First-principles data

Compound  Symmetry  Case  Functional  Remark  Result
orthorhombic AuCuInPd  Pmmm  at 4.5 GPa  vdW-DF-C09  -  density of states within about 0.2 eV of the Fermi energy 0.369 states/eV per atom; avg. Fermi velocity v$_F$ 7.610 10⁵ m/s
tetragonal Ag$_6$AlCd  P4/mmm  -  DFT-r2SCAN  -  density of states within about 0.2 eV of the Fermi energy 0.293 states/eV per atom
tetragonal CuIn$_3$Sr  I4mm  -  TM  -  density of states within about 0.2 eV of the Fermi energy 0.381 states/eV per atom
Nb3TaMo4  P4/mmm  -  rMS-RPBEl  -  density of states within about 0.2 eV of the Fermi energy 0.628 states/eV per atom
tetragonal Ge$_4$NiZr  P4/mmm  ε$_{biax}$ = -1% in the (001) plane  DFT-PBEsol  -  density of states within about 0.2 eV of the Fermi energy 0.421 states/eV per atom; strain energy 1.711 meV atom⁻¹; direction-averaged in-plane stress σ$_{ip}$ (positive for tension) -1.445 GPa
rhombohedral FeO$_2$Pd  R-3m  -  DFT-HSE06  doubtful: the run may have ended in a false, metastable or unconverged electronic or spin state  density of states within about 0.2 eV of the Fermi energy 0.074 states/eV per atom; spin polarization around the Fermi energy -20.42 %
orthorhombic HfInSn  Cmcm  -  DFT-r2SCAN  -  density of states within about 0.2 eV of the Fermi energy 0.455 states/eV per atom
ZrCoNiZn  F222  +1.5% biaxial strain in the (110) plane  DFT-r2SCAN  -  density of states within about 0.2 eV of the Fermi energy 0.549 states/eV per atom; avg. Fermi velocity v$_F$ 3.659 10⁵ m/s; strain energy 4.638 meV atom⁻¹; direction-averaged in-plane stress σ$_{ip}$ (positive for tension) 3.899 GPa
tetragonal Ca$_2$O$_4$V  I4/mmm  -  DFT-r2SCAN  -  density of states within about 0.2 eV of the Fermi energy 0.261 states/eV per atom; spin polarization around the Fermi energy 91.88 %; maximum local spin moment 0.962 Bohr magnetons
tetragonal CdSeSnTe  P4/mmm  at 2 GPa  DFT-HSE06  -  density of states within about 0.2 eV of the Fermi energy 0.130 states/eV per atom
monoclinic MoPt$_4$W  C2/m  -  MGGAC  -  density of states within about 0.2 eV of the Fermi energy 0.548 states/eV per atom
tetragonal AlCu$_3$La$_2$Sn$_4$  P-4m2  -  DFT-r2SCAN  -  density of states within about 0.2 eV of the Fermi energy 0.199 states/eV per atom
TaS2  R-3m  at 6 GPa  vdW-DF-cx  -  density of states within about 0.2 eV of the Fermi energy 0.455 states/eV per atom; avg. Fermi velocity v$_F$ 5.746 10⁵ m/s
cubic CoGeMn$_2$  F-43m  at 4 GPa  mBEEF  doubtful: the run may have ended in a false, metastable or unconverged electronic or spin state  density of states within about 0.2 eV of the Fermi energy 1.028 states/eV per atom; avg. Fermi velocity v$_F$ 2.629 10⁵ m/s; spin polarization around the Fermi energy -59.00 %; maximum local spin moment 3.377 Bohr magnetons
Fe2Sn  P-3m1  -  DFT-PBEsol  -  density of states within about 0.2 eV of the Fermi energy 1.096 states/eV per atom; spin polarization around the Fermi energy -44.94 %; maximum local spin moment 2.624 Bohr magnetons
tetragonal AuGa$_4$Pt$_3$Sr$_2$  P-4m2  ε$_{biax}$ = -1% in the (001) plane  DFT-PBEsol  -  density of states within about 0.2 eV of the Fermi energy 0.508 states/eV per atom; strain energy 0.747 meV atom⁻¹; direction-averaged in-plane stress σ$_{ip}$ (positive for tension) -0.533 GPa
orthorhombic Cr$_3$GaN  Cmcm  lattice fixed to that of Ti$_3$GaN  DFT-HSE06  -  density of states within about 0.2 eV of the Fermi energy 0.258 states/eV per atom; spin polarization around the Fermi energy 21.58 %; maximum local spin moment 3.248 Bohr magnetons
rhombohedral B$_3$Ta$_3$W  R3m  ε = +2.25% along [0001], all other strain components zero  MS1  -  density of states within about 0.2 eV of the Fermi energy 0.419 states/eV per atom
cubic AlCu$_2$Y  Fm-3m  lattice fixed to that of AlYAg$_2$  WC  -  density of states within about 0.2 eV of the Fermi energy 0.459 states/eV per atom; avg. Fermi velocity v$_F$ 6.061 10⁵ m/s
tetragonal Sb$_4$Ta$_3$  I4/mmm  -  WC  -  density of states within about 0.2 eV of the Fermi energy 0.429 states/eV per atom
orthorhombic Cu$_2$Mg$_3$Mn$_3$  Immm  -  DFT-r2SCAN  -  density of states within about 0.2 eV of the Fermi energy 0.484 states/eV per atom; spin polarization around the Fermi energy -42.50 %; maximum local spin moment 4.016 Bohr magnetons
orthorhombic CoGaLaSi  Cmcm  -  DFT-HSE06  -  density of states within about 0.2 eV of the Fermi energy 0.622 states/eV per atom
orthorhombic CuPd$_5$  Cmmm  -  SOGGA  -  density of states within about 0.2 eV of the Fermi energy 1.430 states/eV per atom
rhombohedral AgO$_3$Y  R-3c  -  MS-B86bl  -  density of states within about 0.2 eV of the Fermi energy 0.193 states/eV per atom
orthorhombic AgCuIr$_4$  Amm2  uniaxial strain ε = +2.4% along [010]  DFT-r2SCAN  -  density of states within about 0.2 eV of the Fermi energy 1.198 states/eV per atom; strain energy 6.135 meV atom⁻¹; uniaxial normal stress (compression negative) 4.931 GPa
tetragonal NiRu$_2$W$_3$  P4/mmm  -  DFT-r2SCAN  -  density of states within about 0.2 eV of the Fermi energy 0.879 states/eV per atom
orthorhombic Ba$_2$PdRuZn  Imm2  -  WC  -  density of states within about 0.2 eV of the Fermi energy 0.546 states/eV per atom
orthorhombic Ge$_4$NbTi$_2$Zr$_3$  Amm2  biaxially strained by +1.6% in the (100) plane, cell otherwise fixed  DFT-PBEsol  -  density of states within about 0.2 eV of the Fermi energy 0.841 states/eV per atom; strain energy 8.834 meV atom⁻¹; direction-averaged in-plane stress σ$_{ip}$ (positive for tension) 5.045 GPa
orthorhombic MoPt$_3$  Pmmn  -  r²SCAN+SOC  -  density of states within about 0.2 eV of the Fermi energy 0.684 states/eV per atom
MgLa3N  Pmmm  -3% biaxial strain in the (010) plane  DFT-PBEsol  -  density of states within about 0.2 eV of the Fermi energy 1.052 states/eV per atom; strain energy 11.21 meV atom⁻¹; direction-averaged in-plane stress σ$_{ip}$ (positive for tension) -2.258 GPa
orthorhombic Cu$_3$Mo  Pmmn  -  DFT-r2SCAN  -  density of states within about 0.2 eV of the Fermi energy 0.798 states/eV per atom
cubic Au$_3$S$_4$Zr  P-43m  -  DFT-HSE06  -  density of states within about 0.2 eV of the Fermi energy 0.713 states/eV per atom